We ran LAK on r2SCAN geometries on a Ga atom (neighbours O at 1.82, 1.82, 1.84 and 1.91 Å; nearest metal Zn at 2.99 Å; 4.48 Å from the defect) at an O vacancy (charge +1; the missing O was bonded to 1 In and 3 Zn; nearest metals In at 1.8 Å, Zn at 2.2 Å, Zn at 2.4 Å, Zn at 2.5 Å and Ga at 3.5 Å) in amorphous InGaZnO<sub>4</sub> generated with a cooling rate of 270 K/ps (remark: a learned potential made the glass; it may ionize in a larger cell; this form is never the stable one in HSE06) and found that its net s spin on the atom (in its PAW sphere) is 0.006 electrons, its net p spin on the atom (in its PAW sphere) is 0.005 electrons and its net d spin on the atom (in its PAW sphere) is 0.001 electrons.